V3MoCo4Si4 (P-43m) / PBE / ΔH_mix relative to VCoSi (F-43m) and MoCoSi (F-43m) -9.398 meV atom⁻¹